Computed values

| Compound | Space group | System | Theory | Remark | Result |
|---|---|---|---|---|---|
| hydroxylated (101) surface of α-cristobalite SiO2, 4.9 OH nm⁻², all single silanols | - | reaction O-Hf(OMe)3* + H2S → O-Hf(OMe)2(SH)* + MeOH (co-reactant's ligand exchange; following O-H* + Hf(OMe)4 → O-Hf(OMe)3* + MeOH; the grafted Hf is bonded to one O and one OH of the surface), slab model with a 1.63 nm² lateral cell | transition-state theory on RPBE//r2SCAN+rVV10 | r2SCAN+rVV10 missed its lab check on barriers; the products lie above the transition state | log10 of the rate of crossing the barrier in s⁻¹ (from the gas at 1 Torr, per free site, 100 °C) -2.8; log10 of the rate of crossing the barrier in s⁻¹ (from the gas at 1 Torr, per free site, 200 °C) -1.8; log10 of the rate of crossing the barrier in s⁻¹ (from the gas at 1 Torr, per free site, 300 °C) -1.2; log10 of the rate of crossing the barrier in s⁻¹ (from the gas at 1 Torr, per free site, 400 °C) -0.7 |
| α-GaN | - | In substituting for Ga complexed with the H interstitial, charge +1, Cs symmetry, local vibrational mode: the 4th highest of 6, mostly of atoms other than the defect's H, in a phonon gap | r2SCAN | its lab check passed, but had no case like this | harmonic wavenumber 453 cm-1; harmonic wavenumber (¹⁵N in place of ¹⁴N at an N 1.03 Å from the defect's H) 442 cm-1 |
| cubic PtAl2 | #225 | stoichiometric composition | PBEsol + transition-state theory with r2SCAN vibrations | the same calculation in r2SCAN missed its lab check on diffusion in compounds; a lower path may exist | Arrhenius activation energy at 300 °C of the net-transport (not tracer) diffusivity of Pt 2.87 eV; log10 of the net-transport (not tracer) diffusivity of Pt in cm²/s at 100 °C -40.4; log10 of the net-transport (not tracer) diffusivity of Pt in cm²/s at 300 °C -26.9; log10 of the net-transport (not tracer) diffusivity of Pt in cm²/s at 400 °C -23.1 |
| C15 HfNi2 | Fd-3m | r2SCAN structure | HSE06 | - | mean Fermi velocity 4.51 ×10⁵ m/s |
| an O vacancy near the interface of amorphous HfO2 on amorphous InGaZnO4 | - | 6.3 Å into the amorphous InGaZnO4 from interface 1, at a site bonded to 2 Ga + 1 In, Fermi level at the VBM of amorphous InGaZnO4, against O2 molecules | r2SCAN | one site in one model; a nearby site is lower; a lower state of another sort isn't counted; not converged with the cell's size; a lower structure may be missing; not checked against measurements | formation energy (charge +2) 0.90 eV |
| a parallel bilayer of H-MoTe2 in AbA BcB stacking | - | at +1% biaxial strain, sites lettered from the bottom, anions in capitals | HSE06 on r2SCAN+rVV10 geometries | not checked against measurements | valence band maximum relative to the vacuum above (at Γ) -5.196 eV; share of the valence band maximum on layer 1 from the bottom 47 %; share of the valence band maximum on layer 2 from the bottom 53 %; conduction band minimum relative to the vacuum above (at K) -3.891 eV; share of the conduction band minimum on layer 1 from the bottom 100 %; share of the conduction band minimum on layer 2 from the bottom 0.00 % |
| bare m-ZrO2(-111) surface | - | N atom (in C9H24HfN3; bonded to 2 C and Hf) of the adsorbed product of the step Hf(NEtMe)4 → Hf(NEtMe)3* + NEtMe*, adsorption density 0.75 nm⁻² | HSE06 ΔSCF on r2SCAN+rVV10 geometries | its lab check passed, but had no case like this; the product may have lower forms | core-level N 1s binding energy (from the vacuum level of the adsorbate-free surface, calibrated to one measured line) 402.86 eV |
| Si in place of one Ti atom 0.6 Å below the Si/Ti-terminated C54-TiSi2(131) surface | - | axes a < b < c | BEEF-vdW on rescaled rev-vdW-DF2 geometries | the same calculation in rev-vdW-DF2 missed its lab check on pure metals; metastable, as a structure with a displaced host atom lies lower | substitution energy (Si taken from solid Si, Ti returned to solid Ti) 2.73 eV; segregation energy (from the like site 4.6 Å deep, negative if this site is favored) -1.12 eV |